Task: estimate the PBEsol result for Mg2CdBN3 [P63/mmc].
Answer: shear modulus (Hill average) 26.10 GPa, Young's modulus (Hill average) 72.29 GPa, elastic constant C11 145.9 GPa, elastic constant C12 110.6 GPa, elastic constant C13 49.55 GPa and elastic constant C33 229.4 GPa

Q: What does SevenNet-l3i5 (machine-learned potential) give for WRuAl2 [Ama2] (remark: doubtful: it relaxed to a cell whose proportions differ from the given one's by over 8%)?
A: The shear modulus (Hill average) is 45.53 GPa, the Young's modulus (Hill average) is 125.5 GPa, the Poisson's ratio (Hill average) is 0.378, the longitudinal speed of sound in a polycrystal is 4.970 km/s, the transverse speed of sound in a polycrystal is 2.201 km/s and the elastic Debye temperature is 300.1 K.

Q: What does PET-OMAD-S (machine-learned potential) give for ordered Hf0.75Ti0.25C [Pmmm]?
A: The shear modulus (Hill average) is 162.3 GPa, the Young's modulus (Hill average) is 395.4 GPa, the Poisson's ratio (Hill average) is 0.218, the longitudinal speed of sound in a polycrystal is 6.345 km/s, the transverse speed of sound in a polycrystal is 3.809 km/s and the elastic Debye temperature is 552.3 K.

Q: What does PBEsol give for TiZrSr2O6 [C2/m]?
A: The shear modulus (Hill average) is 65.05 GPa, the Young's modulus (Hill average) is 173.1 GPa, the Poisson's ratio (Hill average) is 0.330, the longitudinal speed of sound in a polycrystal is 6.936 km/s and the transverse speed of sound in a polycrystal is 3.492 km/s.

Task: estimate the PET-OMAD-S (machine-learned potential) result for Rh3Ru3MoW [Amm2].
Answer: shear modulus (Hill average) 145.0 GPa, Young's modulus (Hill average) 374.0 GPa, Poisson's ratio (Hill average) 0.289, longitudinal speed of sound in a polycrystal 6.037 km/s, transverse speed of sound in a polycrystal 3.286 km/s and elastic Debye temperature 455.2 K

Task: estimate the PBEsol result for ordered HfTe0.5Se0.5 [Pc].
Answer: shear modulus (Hill average) 63.47 GPa, Young's modulus (Hill average) 162.7 GPa, highest zone-centre vibration of the computed cell 226.0 cm⁻¹, energy of mixing from HfSe and HfTe in the I41md structure 61.61 meV/atom, Poisson's ratio (Hill average) 0.282 and longitudinal speed of sound in a polycrystal 4.321 km/s

Q: What does PET-OMat-S (machine-learned potential) give for GaAlSc6Si4 [C2/m]?
A: The shear modulus (Hill average) is 57.73 GPa, the Young's modulus (Hill average) is 143.0 GPa, the highest zone-centre vibration of the computed cell is 376.1 cm⁻¹, the energy of mixing from Sc3AlSi2 and Sc3GaSi2 in the Immm structure is -0.564 meV/atom, the Poisson's ratio (Hill average) is 0.238 and the longitudinal speed of sound in a polycrystal is 6.922 km/s.

Task: estimate the PET-OMAD-S (machine-learned potential) result for Y2ScZn3 [P4/mmm].
Answer: shear modulus (Hill average) 32.81 GPa, Young's modulus (Hill average) 84.03 GPa, elastic constant C11 86.84 GPa, elastic constant C12 50.97 GPa, elastic constant C13 51.79 GPa and elastic constant C33 92.26 GPa

Task: estimate the PET-MAD-S 1.6 (machine-learned potential) result for Nb2WMo [C2/m].
Answer: shear modulus (Hill average) 63.55 GPa, Young's modulus (Hill average) 168.6 GPa, Poisson's ratio (Hill average) 0.327, longitudinal speed of sound in a polycrystal 4.639 km/s, transverse speed of sound in a polycrystal 2.354 km/s and elastic Debye temperature 306.4 K

Q: What does SevenNet-0 (machine-learned potential) give for AuCu4Sc [F-43m]?
A: The shear modulus (Hill average) is 35.00 GPa, the Young's modulus (Hill average) is 96.24 GPa, the elastic constant C11 is 165.5 GPa, the elastic constant C12 is 109.4 GPa, the elastic constant C44 is 40.62 GPa and the Poisson's ratio (Hill average) is 0.375.

Task: estimate the SevenNet-0 (machine-learned potential) result for GaZnNi [P42/mmc].
Answer: shear modulus (Hill average) 31.36 GPa, Young's modulus (Hill average) 86.00 GPa, elastic constant C11 174.0 GPa, elastic constant C12 59.09 GPa, elastic constant C13 92.24 GPa and elastic constant C33 167.7 GPa

Task: estimate the AM05 result for TiSiO4 [I-4m2].
Answer: shear modulus (Hill average) 91.66 GPa, Young's modulus (Hill average) 240.0 GPa, elastic constant C11 388.2 GPa, elastic constant C12 120.0 GPa and elastic constant C13 146.5 GPa